Simulation summary

| compound | space group | system | theory | remark | result |
|---|---|---|---|---|---|
| β-Si3N4 | - | N-on-Si antisite defect (NSi), total magnetic moment 1 μB for q = 0 and 0 μB for q = -1, metastable configuration at q = 0 | HSE06 hybrid DFT | such values missed their lab check | energy released on relaxing charge state 0 from the equilibrium geometry of charge state -1 to its own 0.82 eV; Huang-Rhys parameter for charge state 0, from the relaxed geometry of charge state -1 10; effective phonon energy ħΩ in charge state 0, along the 0/-1 configuration coordinate 73 meV; energy released on relaxing charge state -1 from the equilibrium geometry of charge state 0 to its own 0.91 eV; Huang-Rhys parameter for charge state -1, from the relaxed geometry of charge state 0 10; effective phonon energy ħΩ in charge state -1, along the 0/-1 configuration coordinate 82 meV |
| monoclinic HfO2 | P21/c | As incorporated on the O sublattice (AsO), 3-fold Hf-coordinated O site, mean distance 2.08 Å, total magnetic moment 0 μB for q = +5 and 1 μB for q = +4, metastable configuration for q = +4 | r2SCAN meta-GGA | it has rearranged away from the named sites; one charge is never the lowest (negative U); such values missed their lab check | energy released on relaxing charge state +5 from the equilibrium geometry of charge state +4 to its own 2.11 eV; Huang-Rhys parameter for charge state +5, from the relaxed geometry of charge state +4 51; effective phonon energy ħΩ in charge state +5, along the +5/+4 configuration coordinate 38 meV; energy released on relaxing charge state +4 from the equilibrium geometry of charge state +5 to its own 1.17 eV; Huang-Rhys parameter for charge state +4, from the relaxed geometry of charge state +5 52; effective phonon energy ħΩ in charge state +4, along the +5/+4 configuration coordinate 18 meV |
| 4H-SiC | - | Pt incorporated on the Si sublattice (PtSi), Si(h) site, total magnetization 2 μ_B (q = 0) and 3 μ_B (q = -1) | r2SCAN meta-GGA | the spin is unsure; such values missed their lab check | energy released on relaxing charge state 0 from the equilibrium geometry of charge state -1 to its own 0.26 eV; Huang-Rhys parameter for charge state 0, from the relaxed geometry of charge state -1 3.7; effective phonon energy ħΩ in charge state 0, along the 0/-1 configuration coordinate 58 meV; energy released on relaxing charge state -1 from the equilibrium geometry of charge state 0 to its own 0.28 eV; Huang-Rhys parameter for charge state -1, from the relaxed geometry of charge state 0 3.9; effective phonon energy ħΩ in charge state -1, along the 0/-1 configuration coordinate 61 meV |